{"formula": "N3 Sc1 Ta2", "sg": "R-3m, rhombohedral", "xc": "r²SCAN", "bulk modulus B0 [GPa]": 315}
{"formula": "CsGaP", "sg": "P42/mcm", "xc": "HSEsol", "calculated band gap Eg [eV]": 1.0}
{"formula": "Be2SiO4", "sg": "R-3", "case": "temperature: 300", "xc": "Boltzmann equation in r2SCAN", "BTE-calculated mean phonon thermal conductivity κph at room temperature using the r²SCAN functional [W m-1 K-1]": 60.57, "minimum principal component of κph(300 K) from the BTE at the r²SCAN level [W m-1 K-1]": 50.35, "lattice thermal conductivity anisotropy ratio κ_max/κ_min at room temperature (BTE, r2SCAN)": 1.61, "average phonon broadening relative to mode frequency at room temperature from the BTE with the r2SCAN functional [%]": 0.31, "r2SCAN BTE coherent share of κ_lat at room temperature [%]": 1.41}
{"formula": "C17H50Br", "sg": "P1, triclinic", "case": "wavelength: 633, thickness: 10", "xc": "r²SCAN", "smallest principal plasma frequency ħω_p [eV]": 0.00, "second-largest principal plasma energy ħω_p as a fraction of the largest": 0.40, "transparency bandwidth above the lowest plasmon energy [eV]": 7.64, "spectral reflectance at 633 nm [%]": 27, "Q_LSP (−ε′/ε″) at 633 nm": 0.00, "lightness L*": 45}